Crystal; Space group; Case; Theory; Remark; Result
(110)-oriented dibismuth trimolybdenum dodecaoxide surface; Pba2; -; r2SCAN; -; specific surface energy 0.3 J/m^2
LaMo2Si2C; P4/mmm; -; r2SCAN; -; "mass density 6.74 g/cm3; ΔE vs. competing phases -41 meV atom⁻¹; crystal binding energy relative to isolated atoms 5.87 eV/atom; Fermi-level density of states 0.46 per eV per atom"
PbSc₂YN; P4/mmm; -; r2SCAN; -; "mass density 6.83 g/cm3; crystal binding energy relative to isolated atoms 5.10 eV/atom; Fermi-level density of states 0.689 per eV per atom"
MgLi₂GeSe₄; P2₁; -; HSE06; -; "calculated minimum vertical gap between the valence and conduction bands 3.12 eV; calculated E_g (with SOC) 2.82 eV"
MgPt2Sn3; P42/mcm; -; r2SCAN; -; ΔH_f -0.6 eV/atom
Os₂Re₂ZrY; Cmc2₁; -; r2SCAN; -; "ΔE vs. competing phases 6 meV atom⁻¹; Fermi-level density of states 0.63 per eV per atom"
V₁₅BiK₁₆O₄₈; Pm; -; r2SCAN; -; ΔH_f -2.4 eV/atom
AlMg₁₁GdSi₁₁O₃₆; Pm; -; r2SCAN; -; mean atomic volume 8 Å^3/atom
In₂SrSe₂; R3̄m; -; r²SCAN+rVV10, harmonic; -; "lowest zone-centre optical mode frequency calculated with r2SCAN (negative if imaginary) 59 cm-1; ω_max(Γ) (r2SCAN, no LO-TO splitting) 160 cm-1; lowest cell-doubling phonon frequency (r2SCAN, negative if imaginary) 37 cm-1; frequency of the most unstable phonon mode from r2SCAN (negative, or 0 if all modes are stable) 0 cm-1; phonon cutoff frequency from r2SCAN 186 cm-1; average phonon frequency ⟨ω⟩ calculated with r2SCAN 95 cm-1"
ScKOF₂; P4/mmm; -; r2SCAN; -; "self-trapping energy E_ST of a hole 1.00 eV; hole polaron level depth (ε_pol − E_VBM) 2.63 eV"
Al₂CuLiSe₄; Pc; -; HSE06; -; "calculated minimum vertical gap between the valence and conduction bands 3.10 eV; calculated E_g (with SOC) 3.03 eV"
(100)-oriented TaTi₃N₄ surface; Pm3̄m; -; r2SCAN; -; r2SCAN molecular adsorption energy of H₂O -0.70 eV
(201)-oriented Ti₃CsO₆ surface; Cm; -; r2SCAN; may be polar; specific surface energy 0.6 J/m^2
ZnCs₂Te₂; C2/m; -; r²SCAN+rVV10; -; "G 6 GPa; Young's modulus 16 GPa"
(102̄)-oriented Hf₉ScN₁₂ surface; C2/m; -; r2SCAN; -; WF 2.5 eV
SnCu₂Cs₂Se₂S₂; C2/m; -; r²SCAN+rVV10; -; "G 17 GPa; Young's modulus 44 GPa"
HgAg₂SiTe₄; I4̄; -; r²SCAN+rVV10; -; ΔH_f -0.1 eV/atom
MgKP; P4/nmm; start: r²SCAN; GW (G0W0@r²SCAN); -; calculated band gap E_g 2.9 eV
(001)-oriented La₅NSe₄ surface; I4/m; -; r2SCAN; on (001), N next to La, H to La and N; "r2SCAN NH₃* dissociation barrier 0.37 eV; r2SCAN transition-state energy for NH₃ dissociation -0.37 eV"
(111)-oriented Be₃HgTe₄ surface; I4̄2m; -; r²SCAN+rVV10; may be polar; specific surface energy 0.6 J/m^2
Ta₃TiLa₂N₈; Cm; -; PBEsol; -; "mass density 9.64 g/cm3; ΔE vs. competing phases 20 meV atom⁻¹; Fermi-level density of states 0.08 per eV per atom"
Na3ScCl6; P63/mcm; -; r²SCAN+rVV10; -; ΔH_f -2.3 eV/atom
Pb6Zr5Se16; C2/m; -; a learned potential, on slabs that it relaxed and DFT didn't; -; "area-weighted surface energy of the Wulff shape (MLIP-relaxed slabs, no DFT relaxation) 0.34 J/m^2; Wulff area fraction of the main facet family from slabs relaxed with a machine-learning potential but not with DFT 54 %; equilibrium crystal shape (ECS) flatness (slabs relaxed by ML potential, not DFT) 2.49; equilibrium morphology elongation (slabs optimised with an ML potential, not with DFT) 1.11; Wulff shape sphericity (MLIP-relaxed slabs, no DFT relaxation) 0.78"
BiTa₅Hf₂Cs; P4/nmm; -; r²SCAN+rVV10; -; incompressibility 46 GPa
InPt; P4/mmm; -; r2SCAN; -; mean atomic volume 18 Å^3/atom
WSb2O6; P21/c; -; r2SCAN; -; incompressibility 54 GPa
Zr₃Y₂Lu₂N₈; P4₁2₁2; -; HSE06; -; net magnetic moment μ 0.0 Bohr magnetons per atom
BeZnMgTe₃; Cc; -; HSEsol; -; ΔH_f -0.7 eV/atom
Cu₂SrK₂Ge₂Se₆; C2; -; r²SCAN+rVV10; -; ΔH_f -0.9 eV/atom
(001)-oriented ThPbO₄ surface; P2₁; -; HSE06, as a correction to r²SCAN+rVV10; -; "HSE06 ionisation potential (IP) 7.16 eV; hybrid-functional (HSE06) electron affinity at the most stable facet 4.62 eV"
ThAsI; Pnma; -; HSE06; -; calculated band gap E_g 1.2 eV
Re₂AuZn₂SbO₁₄; P3̄1c; -; r²SCAN+rVV10; -; "mass density 6.51 g/cm3; ΔE vs. competing phases 75 meV atom⁻¹; crystal binding energy relative to isolated atoms 4.67 eV/atom"